Simulation summary

* Co3FeGe6Mn6 in P312: MACE-MPA-0 (machine-learned potential) transverse elastic wave velocity in the polycrystal 2.875 km/s, elastic Debye temperature θD 404.8 K
* Pt12Ta3V in Fmm2: PET-OMAD-S (machine-learned potential) transverse elastic wave velocity in the polycrystal 2.257 km/s, elastic Debye temperature θD 304.8 K
* NiPd7Al8 in R3: MACE-MPA-0 (machine-learned potential) transverse elastic wave velocity in the polycrystal 2.976 km/s, elastic Debye temperature θD 407.1 K
* Ta2TiNb3Mo10 in Amm2: MACE-MPA-0 (machine-learned potential) transverse elastic wave velocity in the polycrystal 2.767 km/s, elastic Debye temperature θD 364.8 K
* CrOs4RuV6 in Imm2: PET-OMat-S (machine-learned potential) transverse elastic wave velocity in the polycrystal 3.026 km/s, elastic Debye temperature θD 423.0 K
* Yb4H4Br3Cl in I4mm: GGA-PBEsol transverse elastic wave velocity in the polycrystal 1.536 km/s, elastic Debye temperature θD 192.2 K
* ZrTiCo2Ni12 in I4/mmm: LDA transverse elastic wave velocity in the polycrystal 3.202 km/s, elastic Debye temperature θD 482.5 K
* AuGe4La2Pt in P-1: PET-MAD-S 1.6 (machine-learned potential) transverse elastic wave velocity in the polycrystal 1.710 km/s, elastic Debye temperature θD 205.1 K
* Co4Ge3Hf6Si3 in Amm2: SevenNet-0 (machine-learned potential) transverse elastic wave velocity in the polycrystal 2.038 km/s, elastic Debye temperature θD 273.7 K
* Al2Au4CaSr in C2/m: PET-OMat-S (machine-learned potential) transverse elastic wave velocity in the polycrystal 1.700 km/s, elastic Debye temperature θD 197.9 K
* HfScZr6Sb4P4 in Cm: PET-OMAD-S (machine-learned potential) transverse elastic wave velocity in the polycrystal 3.104 km/s, elastic Debye temperature θD 374.7 K
* BiIn2O6Sb in R3: MACE-MPA-0 (machine-learned potential) transverse elastic wave velocity in the polycrystal 1.854 km/s, elastic Debye temperature θD 248.2 K
* AlMoNiW5 in Pmm2: r²SCAN transverse elastic wave velocity in the polycrystal 3.086 km/s, elastic Debye temperature θD 415.5 K
* Cd4Si3GeP4As4 in P1: SevenNet-l3i5 (machine-learned potential) transverse elastic wave velocity in the polycrystal 2.245 km/s, elastic Debye temperature θD 261.2 K
* LuS4Sc5Se4 in P-1: MACE-MPA-0 (machine-learned potential) transverse elastic wave velocity in the polycrystal 2.988 km/s, elastic Debye temperature θD 351.6 K
* Au2BaS2Se2Sn in C2: PET-OMat-S (machine-learned potential) transverse elastic wave velocity in the polycrystal 1.085 km/s, elastic Debye temperature θD 118.0 K
* C2F4Lu3Sc in Cm: PET-MAD-S 1.6+D3(BJ) (machine-learned potential) transverse elastic wave velocity in the polycrystal 2.963 km/s, elastic Debye temperature θD 414.0 K
* Al3Co2Mn in P4/mmm: GGA-PBEsol transverse elastic wave velocity in the polycrystal 4.239 km/s, elastic Debye temperature θD 617.6 K
* AsBi2Ca4O12P in Cm: MACE-MPA-0+D3(BJ) (machine-learned potential) transverse elastic wave velocity in the polycrystal 2.593 km/s, elastic Debye temperature θD 353.8 K
* CdHg3S2Se2 in Cmm2: PET-MAD-S 1.6 (machine-learned potential) transverse elastic wave velocity in the polycrystal 1.381 km/s, elastic Debye temperature θD 153.3 K
* Al6Nb3Pt6Ti in Pmm2: PET-OMAD-S (machine-learned potential) transverse elastic wave velocity in the polycrystal 2.667 km/s, elastic Debye temperature θD 356.7 K
* Ag5Cu3Pd in Imm2: EAM (force field) transverse elastic wave velocity in the polycrystal 1.912 km/s, elastic Debye temperature θD 258.1 K
* Au2Cs4Cu2SSe2Te in P1: PET-OMAD-S (machine-learned potential) transverse elastic wave velocity in the polycrystal 1.103 km/s, elastic Debye temperature θD 109.9 K
* Al3GaLi2Sc4 in Amm2: PET-OMAD-S (machine-learned potential) transverse elastic wave velocity in the polycrystal 3.142 km/s, elastic Debye temperature θD 387.1 K